At the DFT (r2SCAN) level, an O atom (bonded to 1 Ga and 2 Zn; 3.10 Å from the defect) at an O vacancy holding one H (charge +1; as H on metal; the missing O was bonded to 2 In and 2 Zn; nearest metals Zn at 2.0 Å, Zn at 2.0 Å, In at 2.1 Å, Zn at 3.2 Å and Ga at 3.3 Å) in amorphous InGaZnO$_4$ cooled from the melt at 270 K/ps (remark: not checked against measurements; a learned potential made the glass; includes a lasting rearrangement of the glass; without the cell's charged background, about 0.2 eV higher per unit of positive charge; with the core hole its sign may differ) shows an O 1s binding energy shift without final-state effects, relative to the O average in the defect-free film of -0.46 eV and an initial-state O 1s core-level binding energy shift relative to the same atom in the defect-free structure of 0.04 eV.